First-principles data

HSE06 predicts that B on N's site next to C on N's site in h-BN (P63/mmc) (at the measured lattice, charge 0, spin 1/2, about C1 symmetry, nucleus: N with 3 B at 1.47 to 1.48 Å, 2.76 Å from the atom with the most spin) has a ¹⁴N isotropic hyperfine coupling constant of 2.12 MHz, an axial part b of the ¹⁴N hyperfine interaction (A∥ = a_iso + 2b) of 1.10 MHz, a net spin within the atom's Voronoi cell of 0.018 electrons, a s-projected spin magnetization within the atom's PAW sphere of 0.001 electrons and an atomic p spin population ρ_p (PAW sphere) of 0.011 electrons.
r2SCAN on HSE06 geometries predicts that a substitutional Pd impurity at the Ga site (PdGa) in wurtzite GaN (charge +1, spin 1, about C3v symmetry, nucleus: N with 3 Ga at 1.94 to 1.98 Å and 1 Pd at 2.06 Å, 2.06 Å from the atom with the most spin, mean of 3 alike) (remark: in a test radical the isotropic part was over 25% off the all-electron value) has a ¹⁴N isotropic hyperfine coupling constant of 17.8 MHz and an axial part b of the ¹⁴N hyperfine interaction (A∥ = a_iso + 2b) of 6.55 MHz.
DD-PBE0 on HSE06 geometries predicts that a substitutional Bi impurity at the Si site (BiSi) in beta-Si3N4 (P6_3/m, #176) (charge -2, spin 1/2, about Cs symmetry, nucleus: N with 2 Si at 1.67 Å and 1 Bi at 2.17 Å, 2.17 Å from the atom with the most spin) has a ¹⁴N isotropic hyperfine coupling constant of -1.28 MHz, an axial part b of the ¹⁴N hyperfine interaction (A∥ = a_iso + 2b) of 1.18 MHz, an e²Qq/h (¹⁴N) of -1.51 MHz and a net spin within the atom's Voronoi cell of 0.015 electrons.
DD-PBE0 on HSE06 geometries predicts that the Mg–vacancy complex (MgAl–VAl) in wurtzite AlN (charge 0, spin 1, about Cs symmetry, nucleus: N with 3 Al at 1.88 to 1.90 Å, 3.56 Å from the atom with the most spin, mean of 2 alike) (remark: the ground state is unsure; may be spin-contaminated) has a ¹⁴N isotropic hyperfine coupling constant of 12.6 MHz, an axial part b of the ¹⁴N hyperfine interaction (A∥ = a_iso + 2b) of 18.8 MHz, an e²Qq/h (¹⁴N) of 5.82 MHz and a net spin within the atom's Voronoi cell of 0.846 electrons.